First-principles data

The etch step (*Ge)GeHF2 + HF(g) → *GeH + GeHF3(g) (HF breaking the last Ge-Ge back bond) on (111) surface of germanium with every outermost atom terminated by a single hydrogen atom (1.25 nm² surface cell) was studied in HSE06-D3(BJ)//r2SCAN+rVV10 (remark: its k-points omit Γ, so the gap may be too wide), where its lowest unoccupied level of the slab (after the step, with any gaseous product gone, relative to vacuum) equals -3.05 eV. Within r2SCAN+rVV10, the reaction Si-H* + ZrI4 → Si-ZrI3* + HI (ligand exchange on a hydrogen-ended surface) on Si(100)-(2×1) with a monolayer of hydrogen (one H on every dimerized Si) (1.18 nm² supercell) (remark: its k-points omit Γ, so the gap may be too wide) is found to have a lowest unoccupied level of the slab (after the step, with any gaseous product gone, relative to vacuum) of -3.99 eV. The etch step (*O)3SiF + HF(g) + H2O(g) → (*O)2SiF2 + *OH + H2O(g) (HF breaking the Si-O back bond, with H2O as the proton's relay) on amorphous SiO2 with 4.1 F per nm² (at the Si that starts bonded to F at 1.56, O at 1.61, O at 1.62 and O at 1.64 Å, whose 1.64 Å bond breaks, 1.45 nm² cell) was studied in HSE06-D3(BJ)//r2SCAN+rVV10 (remark: one edge is a state of the slab's back; one patch of a glass that a learned potential made; one site of one small amorphous model; the surface is metastable, as it has a lower form), where its lowest unoccupied level of the slab (after the step, with any gaseous product gone, relative to vacuum) equals -2.21 eV.